At the OFR2 level, Ga3Ir3NbTa2 in No. 38 (67% unlike-species pairs, Amm2 ordering) (remark: doubtful: it includes the strain energy of another functional's geometry) shows an energy relative to the Amm2 ordering with 0% unlike pairs of 0.110 meV/atom.